Computed values

ring-opening step cyclo[C(CC)CCC(CH3)(O)CHCH]* -> CH3C(O)CHCHC(CC)CC* on the Ru(10-11) surface by rev-vdW-DF2 (remark: this method missed its lab check) → E_TS − E_IS, with the adsorbed reactant as initial state 0.82 eV